Computed values

According to CCSD(T)//ωB97X-D3(BJ), the gas-phase dissociative ionization e⁻ + toluene → C7H7⁺ (SMILES Cc1[c]cccc1) + H + 2 e⁻ has a thermochemical threshold at 0 K of 12.77 eV.